- Pt2B (P63/mmc), Ni substituting for Pt, 1 in 16: r2SCAN meta-GGA a-axis lattice constant 2.913 Å, unit-cell edge length c 10.28 Å, average of the 3 shortest interatomic distances from the doping site 2.077 Å, atomic volume change ΔΩ/Ω0 -1.550 %
- La2Ir3AgSb4 (C222), Sn substituting for Sb (site 3 of 3), 1 in 12: r2SCAN meta-GGA a-axis lattice constant 6.575 Å, cell parameter along the b axis 6.579 Å, unit-cell edge length c 10.44 Å, average of the 5 shortest interatomic distances from the doping site 2.701 Å, atomic volume change ΔΩ/Ω0 0.066 %
- HfTaS2Se2 (P3m1): r²SCAN+D3(BJ) a-axis lattice constant 3.559 Å, unit-cell edge length c 12.12 Å
- Ta2Ru3Co3 (Pmm2), Ga substituting for Co (site 1 of 2), 1 in 12: r2SCAN meta-GGA a-axis lattice constant 3.716 Å, cell parameter along the b axis 5.371 Å, unit-cell edge length c 5.338 Å, average of the 12 shortest interatomic distances from the doping site 2.680 Å, atomic volume change ΔΩ/Ω0 0.891 %